{"compound": "InGaAl2Sb4", "space_group": "Amm2", "method": "RPBE+D3", "calculated band gap [eV]": 0.3}
{"compound": "Ta3WC4", "space_group": "Pmmm", "method": "vdW-DF-cx", "calculated band gap [eV]": 0.0}